We ran LAK on r²SCAN geometries on an O atom (bonded to 3 Ga at 1.87 to 1.89 Å) in a-InGaZnO₄ model prepared by cooling at 270 K/ps (quenched sample no. 5, free of defects) (remark: such values missed their lab check; a learned potential made the glass) and found that its C_Q(¹⁷O) is 4.77 MHz.
When Ba-alloyed SrTiO₃ perovskite with 1 Ba on the Sr sublattice per 4 formula units ((110) film at -2% biaxial strain, space group Pmm2, pseudocubic axes a ≤ b) is calculated with DFT-PBEsol (remark: not checked against measurements; for one orientation of the dopants), the a-axis length is 3.907 Å, the b is 3.907 Å, the lattice parameter c is 3.839 Å, the volume per formula unit is 58.57 Å³, the mean angle subtended at a shared anion by adjacent octahedral cations is 173.3 deg and the max. cell-angle deviation from 90° is 2.0 deg.
We ran r²SCAN+rVV10 on NH₃ on clean CoSi₂(111) with a Si-Co-Si trilayer termination (molecularly adsorbed at 0.91 per nm²) (remark: not checked against measurements) and found that its adsorption energy E_ads (negative = exothermic) is -1.19 eV.
When a Sb-on-Cd substitution in hexagonal CdSe is calculated with DD-RSH-CAM (remark: a further charge may be stable), the lowest stable charge state is 0.00 e.